Calculated properties

Compound & Symmetry & System & Method & Remark & Result \\
\hline
the reaction SiHCl3* → SiHCl2* + Cl* on Ni-terminated δ-Ni2Si(100) (axes b < a < c) precovered with 5.7 CO per nm² & - & 1.05 nm² cell & harmonic transition-state theory on rev-vdW-DF2 & this method missed its lab check on clean surfaces' barriers; the layer rearranges into a higher form than its reference, and a lower one may exist; the saddle has no imaginary mode on a rigid slab; the barrier may be too low, as DFT didn't follow the whole path & log10 of the site-normalized backward rate constant in s⁻¹ at unit coverages, 300 °C 2.1 \\
H-covered Nb(110) at a coverage of 13.0 H atoms/nm², starting from the clean surface & - & periodic surface cell, 0.92 nm² in area & r2SCAN+rVV10 & from a provisional projection & mean ICOHP for H-Nb pairs where the added H binds to 3 Nb -1.66 eV; mean ICOBI per H–Nb bond, added H with 3 Nb neighbours 0.25 \\
alpha-quartz silica & - & pair made of substitutional Al on the Si site and an interstitial Na atom, charge +1, spin 1/2, about C1 symmetry, nucleus: O with 2 Si at 1.60 to 1.63 Å, 2.57 Å from the atom with the most spin & DFT-HSE06 & HSE06, which gave the structure, may spread the hole too far & ¹⁷O A-tensor eigenvalue of smallest magnitude 0.30 MHz; ¹⁷O principal hyperfine coupling constant (middle by magnitude) 0.40 MHz; ¹⁷O A-tensor eigenvalue of largest magnitude -32.8 MHz; A$_{iso}$^core(¹⁷O) 8.98 MHz \\
TiO$_{2}$ in the amorphous state & - & reaction Ti-O + CH3OH → Ti-OCH3 + H-O of one molecule with one Ti-O bond, for one 1.97 Å Ti–O linkage taken as typical, its target Ti having 6 bonds to O and its leaving O bridging 3 Ti at 102° and 145° to the linkage, with the molecule at the site before reaction & r2SCAN+rVV10 & a learned potential made the glass; other bonds change too & interatomic distance from the attacked Ti center to the leaving-group O 1.99 Å; distance between the attacked Ti and the O of the molecule 4.57 Å; interatomic distance between the reacting molecule's O and the migrating H 1.09 Å; leaving O–transferred H separation 5.04 Å \\
reaction Ir(acac)(CO)2* → Ir(acac)(CO)* + CO* on Ir(211) precovered with 1.6 acac per nm² & - & 1.82 nm² cell, acac: acetylacetonate & harmonic transition-state theory on optB88-vdW//rev-vdW-DF2 & the same calculation in rev-vdW-DF2 missed its lab check on clean surfaces' barriers; the layer rearranges into a higher form than its reference, and a lower one may exist; the layer has a lower arrangement that the search missed; the search may have missed a lower arrangement of the layer; may be too fast, as any rise to the separated fragments isn't counted & log₁₀ of the forward rate constant k$_{f}$ (s⁻¹) at 200 °C 12.9; log₁₀ of the forward rate constant k$_{f}$ (s⁻¹) at 300 °C 12.9; log₁₀ of the forward rate constant k$_{f}$ (s⁻¹) at 400 °C 12.9 \\
clean GaP (110) facet & - & reaction Be (adatom) + Ga (top layer) → Be (top layer) + Ga (adatom) (an adatom's exchange into the top layer), slab model with a 1.25 nm² lateral cell & transition-state theory on HSE06-D3(BJ)//r2SCAN+rVV10 & not checked against measurements & log10(k/s⁻¹) at 400 °C 9.6; log10(k/s⁻¹) at 550 °C 10.2; log10(k/s⁻¹) at 700 °C 10.6 \\
copper & #225 & Mg-P complex formed by replacing two Cu atoms with one Mg and one P, 108-atom host supercell & RPBE on rescaled r2SCAN geometries & the same calculation in r2SCAN missed its lab check on indium's pairs in Cu and Ag & binding energy E$_{b}$ in the most energetically favorable arrangement identified (positive values indicate attraction) 0.064 eV \\
indium phosphide & #216 & ordered substitutional alloy with Mg occupying 1/8 of the In sites, neutral In$_{7}$MgP$_{8}$ supercell, space group F$\bar{4}$3m, (111)[11$\bar{2}$] shear, all other stress components relaxed & DFT-r2SCAN & - & volume strain ε$_{V}$ under 38.5% applied shear strain -5.7 %; volume strain ε$_{V}$ under 40.2% applied shear strain -6.4 %; volume strain ε$_{V}$ under 42% applied shear strain -7.1 % \\
Ge dangling bond (backed by two O and one Ge) with Sb in place of the Ge near the interface of GeO2 on Ge(001) (model 2) & - & within non-crystalline GeO$_{2}$, 1.2 Å from interface no. 1 & DFT-r2SCAN & one site in one model; not checked against measurements & passivation reaction energy (negative if exothermic) exchanging atoms with rhombohedral Sb and Ge (Fermi level at mid-gap of Ge) -0.33 eV \\
SrTiO$_{3}$ in the amorphous state & - & reaction Sr-O + H2 → Sr-H + H-O of one molecule with one Sr-O bond, single typical site, bond length 2.36 Å, first shell of target Sr: 8 O, of leaving O: 1 Ti and 3 Sr, angles to the bond at O: 102°, 110°, 118° & r2SCAN+rVV10 & a learned potential made the glass & zero-point vibrational energy correction for the pre-reactive complex with respect to the separated molecule and glass 0.13 eV \\
amorphous In-Ga-Zn oxide (In:Ga:Zn = 4:1:1) & - & O atom (bonded to 1 In and 1 Ga; to 2 In and 1 Ga without the defect; 3.92 Å from the defect) at interstitial H (charge -1; as a hydroxyl; nearest metals In at 2.6 Å, In at 2.7 Å, In at 2.7 Å, In at 3.0 Å and In at 3.1 Å) & HSE06 on r2SCAN geometries & such values missed their lab check; a learned potential made the glass; it may ionize in a larger cell; metals trap two of the electrons, and in HSE06 such forms are almost never as stable as charge +1 & C_Q (e²qQ/h) of ¹⁷O -4.80 MHz \\
zirconium disilicide & #63 & vacancy-mediated Be diffusion, substitutional on the Si site, bound to V_Si, lattice parameters c < a < b & optB86b-vdW on r2SCAN geometries & not checked against measurements; activation energies built on it missed their lab check & migration energy along [001] 1.26 eV; upper-bound activation energy for migration in three dimensions 1.60 eV; highest saddle-point energy for solute jumps, relative to the most stable solute–vacancy pair 1.26 eV \\
reaction Ru(C6H6)(chd)* → Ru(cyclo[CCHCHCHCHCH])(chd)* + H* on Ru(10-15) precovered with 11.8 H per nm² & - & 1.69 nm² cell, chd: 1,3-cyclohexadiene & optB88-vdW//rev-vdW-DF2 & the same calculation in rev-vdW-DF2 missed its lab check on clean surfaces' barriers & TS energy vs. gas-phase reactant -1.50 eV; ΔE$_{a}$,app (covered − clean), with gas-phase reference states 2.01 eV \\
*AlHI$_{2}$ → *AlHI + *I on Ni$_{2}$Al$_{3}$(10$\bar{1}$1) (Al-terminated) & - & - & harmonic transition-state theory on rev-vdW-DF2 & this method missed its lab check on barriers & log₁₀ of the forward rate constant k$_{f}$ (s⁻¹) at 200 °C 9.3; log₁₀ of the forward rate constant k$_{f}$ (s⁻¹) at 300 °C 9.8; log₁₀ of the forward rate constant k$_{f}$ (s⁻¹) at 400 °C 10.2; log10 of the site-normalized backward rate constant in s⁻¹ at unit coverages, 300 °C 8.6; reactive sticking coefficient at 300 °C (log10) 0.0 \\
clean α-Al$_{2}$O$_{3}$(0001) surface & - & F atom (bonded to Al of the surface) of reacted SF4 (split into F3S (on O) and F (on Al)), at a coverage of 0.73/nm² & PBEsol ΔSCF on r2SCAN+rVV10 geometries & not checked against measurements; other products may be lower & F 1s core-electron binding-energy shift relative to molecular SF$_{4}$ in the gas phase, F bound to S, mean over 4 atoms -4.35 eV \\
β-Si$_{3}$N$_{4}$(0001) with 6.0 × 10¹⁴ Cl/cm² and 6.0 × 10¹⁴ NH/cm² & - & etch step (*N)2(*NH)SiCl + H2O(g) → (*N)2SiCl(OH)···*NH2 (H2O adding across the Si-N back bond (to *NH)), simulation box with 1.50 nm² in-plane area & rev-vdW-DF2//r2SCAN+rVV10 & r2SCAN+rVV10 missed its lab check on barriers; other bonds change too; the product isn't quite the equation's & energy barrier for the reverse reaction 1.40 eV \\
a 4-atom In cluster on hydroxylated monoclinic HfO2(-111), with 2.3 terminal OH and 2.3 bridging OH per nm² & - & unreacted with the surface & rev-vdW-DF2 & the same calculation in r2SCAN+rVV10 missed its lab check & ΔE(upright or heaped − flat-lying) 0.02 eV \\
dissociative electron capture by gaseous SnCl$_{3}$(NSi$_{2}$H$_{6}$) to give SnCl$_{2}$(NSi$_{2}$H$_{6}$) + Cl⁻ & - & - & CCSD(T)//ωB97X-D3(BJ) & not checked against measurements & 0 K thermochemical limit for the reaction 0.14 eV \\
HfF$_{4}$($\bar{1}$11) & - & reaction Hf* + 4 F* + 4 Si(CH3)3(OCH3)(g) → Hf vacancy + Hf(OCH3)4(g) + 4 SiF(CH3)3(g) at a top Hf atom (originally bonded to 6 F), periodic surface cell, 1.78 nm² in area & r2SCAN+rVV10 & this method missed its lab check on which materials etch & overall reaction energy per removed atom 2.66 eV \\
hexagonal molybdenum ditelluride & - & interstitial Cr atom, μ$_{i}$ = μ$_{i}$(pure element) for every species & rev-vdW-DF2 with HSE06 band edges & a lower state may be missing; not checked against measurements & ΔH$_{f}$ (E$_{F}$ = E$_{VBM}$ + E$_{g}$/2) 1.33 eV; defect charge state q (E$_{F}$ at midgap) 1 e \\
AlN(10-10), with one OH on each top Al and one H on each top N & - & etch step *NH + HF(g) → F (on 1 Al) + *NH-H (HF splitting its H-F bond), 0.93 nm² cell & transition-state theory on rev-vdW-DF2//r2SCAN+rVV10 & not checked against measurements; the surface is metastable, as it has a lower form & log10 of the reaction rate per free site (s⁻¹) from the gas at 1 Torr and 250 °C -8.3; log10 of the reaction rate per free site (s⁻¹) from the gas at 1 Torr and 600 °C -4.1; lg(k/s⁻¹) at 25 °C, reactant already adsorbed -17.3; lg(k/s⁻¹) at 250 °C, reactant already adsorbed -4.7; lg(k/s⁻¹) at 600 °C, reactant already adsorbed 2.1 \\
amorphous Ga-Zn-O with Ga:Zn = 5:1 & - & O atom (bonded to 3 Ga; 3.60 Å from the defect) at an O vacancy (charge +2; the missing O was bonded to 4 Ga; nearest metals Ga at 2.0 Å, Ga at 2.1 Å, Ga at 2.3 Å, Ga at 2.4 Å and Ga at 3.6 Å) & HSE06 on r2SCAN geometries & such values missed their lab check; a learned potential made the glass & C_Q (e²qQ/h) of ¹⁷O 5.02 MHz \\
acidic hydrolysis of Ge(OH)$_{3}$-OSiH$_{3}$ (model cluster for the oxide of SiGe) at its Ge–O bond using H$_{3}$O⁺ in aqueous medium & - & no additional explicit waters, 1 M etchant, associative pathway & PBE0-D3(BJ)/SMD//B3LYP-D4 & this method missed its lab check; the change with temperature is unreliable; with so few waters the barrier may be far off & per-bond log10 TST rate (rate in s⁻¹) for 1 M etchant at T = 80 °C 3.5; per-bond log10 TST rate (rate in s⁻¹) for 1 M etchant at T = 160 °C 4.2 \\
zinc-blende GaAs & F-43m & O on As's site next to Se on As's site, charge +1, spin 1/2, about Cs symmetry, nucleus: O with 3 Ga at 2.01 to 2.02 Å, part of the defect, 2.98 Å from the atom with the most spin & DFT-HSE06 & this charge is never the stable one & isotropic part of the ¹⁷O hyperfine tensor -99.6 MHz; ¹⁷O dipolar hyperfine coupling T (A∥ = a$_{iso}$ + 2T) -7.35 MHz; eQV_zz/h at the ¹⁷O nucleus 6.96 MHz; asymmetry parameter η 0.01; spin density integrated over the atom's Voronoi cell 0.083 electrons; atomic s spin population ρ$_{s}$ (PAW sphere) 0.011 electrons \\
interstitial hydrogen in low-density amorphous InGaZnO$_{4}$ (4.75 g/cm³) & - & mean value over the sites & HSE06 (relaxed in HSE06) + transition-state theory with r2SCAN prefactors & a learned potential made the glass; not checked against measurements; leaves out hops that are too fast for the theory, which lowers the mean & log₁₀ Γ (Γ in s⁻¹), minimum-barrier O-to-O proton hop, charge +1, T = 250 °C 6.2; log₁₀ Γ (Γ in s⁻¹), minimum-barrier O-to-O proton hop, charge +1, T = 400 °C 7.7 \\
hydrogen interstitial near the heterointerface of an amorphous La$_{2}$O$_{3}$ film on amorphous SiO$_{2}$ & - & z = 3.5 Å into a-SiO$_{2}$ (z = 0 at interface 2), nearest bonded atoms 1 O at q = +1 and 1 Si at q = -1 & DFT-r2SCAN & one site in one model; shallow levels aren't counted; includes a wider rearrangement of the stack; its depth differs with its charge & most stable defect charge state with the Fermi energy at the amorphous La$_{2}$O$_{3}$ valence-band edge 1 e; stable charge state with the Fermi level at the conduction band minimum of a-La$_{2}$O$_{3}$ -1 e \\
SiC & F-43m & under a constant hydrostatic tension of 2 GPa, in tension along [100], other stresses relaxed, stress and strain counted from the hydrostatic state & DFT-r2SCAN & - & dilatation at 1% applied strain in tension 0.5 %; dilatation at 2.5% applied strain in tension 1.4 %; dilatation at 5% applied strain in tension 2.9 %; dilatation at 7.5% applied strain in tension 4.6 %; dilatation at 10% applied strain in tension 6.4 %; dilatation at 12.5% applied strain in tension 8.3 % \\
pyridine adsorbed on bare rutile GeO2(110) & - & coverage 0.93 per nm², intact & ωB97M-V//r2SCAN+rVV10 & depends on the slab's thickness & adsorbate binding energy E$_{b}$ (more negative = stronger binding) -2.02 eV \\
W segregant at the Ti-terminated Cu(111)/TiN(111) coincidence interface & - & solute at its lowest-energy site, one per 0.66 nm², with TiN strained -2.4% and -2.4% to fit a 4:3 surface-cell match at 30° rotation & DFT-r2SCAN & an idealized interface, with no sites tried inside the TiN & d$_{min}$(W-Ti) at the W solute 2.48 Å; d$_{min}$(W-Cu) at the W solute 2.50 Å; Q$_{Bader}$(W solute) -0.03 e; Hirshfeld magnetic moment on the W solute atom 0.00 μ_B; W solute Voronoi volume 13.1 Å3 \\
the gas-phase dissociation Pt(MeCp)Me2(NH2) → Pt(MeCp)Me2 + NH2 & - & - & ωB97M-V//ωB97X-D3(BJ) & not checked against measurements & bond dissociation energy (BDE) at 0 K 2.08 eV \\
amorphous In-Ga-Zn oxide (In:Ga:Zn = 2:1:2) & - & O atom (bonded to 1 In and 3 Zn; 3.85 Å from the defect) at two interstitial H from a split H2 (charge 0; as one H on metal and a hydroxyl; the metals nearest to either H are In at 1.9 Å, Zn at 2.4 Å, Zn at 2.4 Å, Zn at 2.5 Å and Zn at 2.5 Å) & LAK on r2SCAN geometries & such values missed their lab check; a learned potential made the glass & C_Q (e²qQ/h) of ¹⁷O -3.37 MHz \\
amorphous In-Ga-Zn oxide (In:Ga:Zn = 5:1:6) & - & In atom (bonded to 6 O; 3.63 Å from the defect) at an O vacancy (charge +2; the missing O was bonded to 1 In and 2 Zn; nearest metals In at 2.2 Å, Zn at 2.7 Å, Zn at 2.8 Å, Zn at 2.8 Å and Zn at 3.0 Å) & DFT-r2SCAN & not checked against measurements; a learned potential made the glass; includes a lasting rearrangement of the glass; without the cell's charged background, about 0.2 eV higher per unit of positive charge; with the core hole its sign may differ & ΔE$_{B}$(In 1s, initial state) with respect to the pristine-film In average -0.07 eV; initial-state In 1s core-level binding energy shift relative to the same atom in the defect-free structure 0.04 eV \\